{"formula": "ordered Hg₀.₅Zn₀.₅S", "sg": "R3m, rhombohedral", "xc": "PET-OMAD-S (machine-learned potential)", "volume [Å³ per atom]": 22.1}
{"formula": "Mg₃BeS₂Se₂", "sg": "R3m, rhombohedral", "xc": "r²SCAN", "volume [Å³ per atom]": 22.3}
{"formula": "BaAgO₄", "sg": "P1̄, triclinic", "xc": "HSE", "volume [Å³ per atom]": 16.0}
{"formula": "Cs₂TiBr₆", "sg": "Fm3̄m, cubic", "xc": "r²SCAN", "volume [Å³ per atom]": 35.2}
{"formula": "ordered Ti₂Mg₀.₇₅Cd₀.₂₅", "sg": "C2/m, monoclinic", "xc": "r²SCAN", "volume [Å³ per atom]": 18.6}
{"formula": "LiCaCoH₆", "sg": "F4̄3m, cubic", "case": "biaxially strained by +2% in the (110) plane", "xc": "GGA-PBEsol", "volume [Å³ per atom]": 8.5}
{"formula": "La₅Ag", "sg": "P4/mmm, tetragonal", "case": "biaxially strained by +3% in the (110) plane", "xc": "HSE", "volume [Å³ per atom]": 36.2}
{"formula": "Mg₂Sn₃", "sg": "R3̄m, rhombohedral", "xc": "GGA-PBEsol", "volume [Å³ per atom]": 24.3}
{"formula": "Zn₃MoO₆", "sg": "R3, rhombohedral", "xc": "r²SCAN", "volume [Å³ per atom]": 10.8}
{"formula": "D03 Fe₃Al", "case": "biaxially strained by +1% in the (001) plane", "xc": "GGA-PBEsol", "volume [Å³ per atom]": 11.4}
{"formula": "Ti2Zr2BiSb", "sg": "Cmcm", "xc": "r2SCAN+SOC", "volume [Å³ per atom]": 21.6}
{"formula": "AlScZr₂", "sg": "P4mm, tetragonal", "xc": "GGA-PBEsol", "volume [Å³ per atom]": 20.8}